DD-PBE0 gives oxygen vacancy in amorphous InGaZnO4 (mean value over the sites) (remark: a learned potential made the glass; may be too deep; leaves out levels buried in the valence band, so may be too shallow; some of its traps are shallow in r2SCAN, and may ionise in a larger cell) a filled Kohn-Sham defect level relative to the conduction band minimum, charge 0 of -2.11 eV.
HSE06 gives an O vacancy in amorphous In-Ga-Zn oxide (In:Ga:Zn = 1:4:1) (mean over sites) (remark: a learned potential made the glass; probably too shallow; leaves out levels buried in the valence band, so may be too shallow; some of its traps are shallow in r2SCAN, and may ionise in a larger cell) a filled Kohn-Sham defect level relative to the conduction band minimum, charge 0 of -1.96 eV.
HSE06 predicts that V_O defect in amorphous In-Ga-Zn oxide, In/Ga/Zn = 3/2/1 (averaged over 3 sites whose O site has 3 In and 1 Ga neighbours) (remark: a learned potential made the glass; probably too shallow; leaves out levels buried in the valence band; some of its traps are shallow in r2SCAN, and may ionise in a larger cell) has a filled Kohn-Sham defect level relative to the conduction band minimum, charge 0 of -0.81 eV.
HSE06 predicts that V_O defect in amorphous In-Ga-Zn oxide, In/Ga/Zn = 10/1/1 (8-site average, local environment of the O site: 3 In) (remark: a learned potential made the glass; probably too shallow; leaves out levels buried in the valence band; some of its traps are shallow in r2SCAN, and may ionise in a larger cell) has a filled Kohn-Sham defect level relative to the conduction band minimum, charge 0 of -0.79 eV.
DD-PBE0 gives interstitial hydrogen in amorphous indium gallium zinc oxide (In:Ga:Zn = 1:1:4) (mean value over the sites) (remark: a learned potential made the glass; not checked against measurements; leaves out levels buried in the valence band, so may be too shallow; some of its traps are shallow in r2SCAN, and may ionise in a larger cell) a filled Kohn-Sham defect level relative to the conduction band minimum (charge -1, as a hydroxyl beside two trapped electrons) of -1.67 eV.
HISS gives oxygen vacancy in amorphous In2O3 (mean value over the sites) (remark: a learned potential made the glass; leaves out levels buried in the valence band, so may be too shallow; some of its traps are shallow in r2SCAN, and may ionise in a larger cell) a filled Kohn-Sham defect level relative to the conduction band minimum, charge 0 of -1.06 eV.
HSE06 (relaxed in HSE06) predicts that O-site vacancy in 5:1 In:Zn amorphous oxide (cation atomic ratio) (mean value over the sites) (remark: a learned potential made the glass; probably too shallow; leaves out levels buried in the valence band, so may be too shallow; some of its traps are shallow in r2SCAN, and may ionise in a larger cell) has a filled Kohn-Sham defect level relative to the conduction band minimum, charge 0 of -0.86 eV.
HISS predicts that H_i in a-In-Zn-O (In:Zn = 1:2) (mean value over the sites) (remark: a learned potential made the glass; not checked against measurements; leaves out levels buried in the valence band, so may be too shallow; some of its traps are shallow in r2SCAN, and may ionise in a larger cell) has a filled Kohn-Sham defect level relative to the conduction band minimum (charge -1, as a hydroxyl beside two trapped electrons) of -0.97 eV.
HSE06 predicts that substitutional hydrogen on an oxygen site, H_O, in amorphous indium gallium zinc oxide (In:Ga:Zn = 4:1:1) (average of 3 sites, each surrounded by 3 In + 1 Zn) (remark: a learned potential made the glass; not checked against measurements; leaves out levels buried in the valence band; some of its traps are shallow in r2SCAN, and may ionise in a larger cell) has a filled Kohn-Sham defect level relative to the conduction band minimum, charge -1 of -0.41 eV.
HSE06 gives an O vacancy in amorphous In-Ga-Zn oxide (In:Ga:Zn = 3:1:1) (mean over 6 sites with 2 In + 2 Zn around the O site) (remark: a learned potential made the glass; probably too shallow; leaves out levels buried in the valence band; some of its traps are shallow in r2SCAN, and may ionise in a larger cell) a filled Kohn-Sham defect level relative to the conduction band minimum, charge 0 of -0.88 eV.
HISS gives H_i in a-Ga-Zn-O (Ga:Zn = 5:1) (mean value over the sites) (remark: a learned potential made the glass; not checked against measurements; leaves out levels buried in the valence band, so may be too shallow; some of its traps are shallow in r2SCAN, and may ionise in a larger cell) a filled Kohn-Sham defect level relative to the conduction band minimum (charge -1, as a hydroxyl beside two trapped electrons) of -2.66 eV.
HSE06 gives substitutional hydrogen on an oxygen site, H_O, in amorphous indium gallium zinc oxide (In:Ga:Zn = 5:1:6) (mean over 3 sites with 1 In + 1 Ga + 1 Zn around the site) (remark: a learned potential made the glass; not checked against measurements; leaves out levels buried in the valence band; some of its traps are shallow in r2SCAN, and may ionise in a larger cell) a filled Kohn-Sham defect level relative to the conduction band minimum, charge -1 of -0.59 eV.